DFT results

r2SCAN run on Ca2AlVO5 (space group Ima2) finished: theoretical electronic band gap = 0.63 eV
r2SCAN run on UFe3B2 (space group P6/mmm) finished: bulk elastic modulus = 194 GPa
HSE06 run on Cs2BaCl4 (space group I-42d) finished: theoretical electronic band gap = 6.46 eV
HSE06 with spin-orbit coupling where it matters, at 300 K run on In5As3Se3 (space group Pmm2) finished: m*_DOS,h (HSE06) = 1.67 m0
PET-MAD, on structures that it relaxed and DFT didn't run on HfCo3Si2(001) slab (space group Pmmn) (remark: on (001), with the saddle 0.83 eV below the gas) finished: MLIP activation barrier Ea for H2O dissociation from the gas phase at MLIP-optimized geometries = 0.00 eV
r2SCAN run on V7Ge (space group Pm-3) finished: bulk elastic modulus = 194 GPa
r2SCAN+U run on Dy2FeSbO7 (space group Imma) (remark: 4f moments left out) finished: magnetization M = 0.00 μB/atom
r2SCAN+rVV10 run on Sc4SbTe3 (space group P6_3/mmc) finished: G = 41 GPa, elastic modulus = 103 GPa
r2SCAN run on Hg7CdZn8S16(2-15) slab (space group P1) finished: E_surf = 0.32 J/m²
r2SCAN run on OsGa3 (space group P4_2/mnm) finished: magnetization M = 0.00 μB/atom
r2SCAN run on Sr9Ca17BeO27(01-12) slab (space group R3m) finished: E_surf = 0.65 J/m²
RPBE run on K2Cu5Te5(023) slab (space group Cmcm) (remark: relaxed again to a volume 9% larger than its try's) finished: DFT-RPBE adsorption energy E_ads of H = 0.31 eV, RPBE Ead(OOH) = 3.763 eV, DFT-RPBE adsorption energy of atomic hydrogen minus that of OOH = -3.45 eV
r2SCAN+DMFT at 600 K run on MnGa2O4 (space group Fd-3m), double counting: following, kelvin: 600 finished: smaller of the magnetic-ion shares of the valence and conduction band edge states in DMFT, taken as 0 when no gap exists or a wide band sets it = 0.00 %
HSE06 run on LiSi2N3 (space group Cmc2_1) finished: theoretical Eg^dir = 6.98 eV
r2SCANh run on Ba8Sr8Ti15GeO48 (space group I4mm) finished: theoretical electronic band gap = 3.14 eV
r2SCAN run on HfMoN2 (space group R-3m) finished: magnetization M = 0.00 μB/atom
r2SCAN run on ThCo2Ge2 (space group I4/mmm) finished: maximum on-site magnetic moment = 1.00 μ_B, net magnetization = 0.25 T, magnitude of the spin polarisation P at the Fermi energy = 7 %, energetic preference for ferromagnetism over the lowest-lying alternative ordering = 8 meV per magnetic atom
r2SCAN run on CuSc17Ir6O36 (space group P1) (remark: the magnetic order is undecided) finished: magnetization M = 0.03 μB/atom
r2SCAN run on Nb5Al3 (space group I4/mcm) finished: heat of formation = -0.31 eV per atom
HSE06 run on Ba3ScBi3 (space group Cmce) finished: theoretical Eg^dir = 1.24 eV
HSE06 run on ZnGaON (space group Pmc2_1) finished: theoretical electronic band gap = 1.79 eV
r2SCAN+rVV10 run on Ruddlesden-Popper Ba2SnO4 (space group I4/mmm) finished: bulk elastic modulus = 115 GPa
r2SCAN run on Ag2CuSbS4 (space group I-42m) finished: magnetization M = 0.00 μB/atom
r2SCAN run on Ca2FeIr5B2 (space group P4/mbm) finished: ρ = 13.40 g/cm^3, energy relative to the most stable decomposition products = 115 meV atom⁻¹, cohesive energy (E_coh) = 6.16 eV per atom, DOS(EF) = 0.26 per eV per atom